First-principles data

Formula & Space group & Method & Specific surface energy [J/m^2] \\
\hline
Sr$_2$Sc$_5$In$_3$O$_2$(0 0 1) surface & I4/mmm & DFT (r2SCAN) & 0.4 \\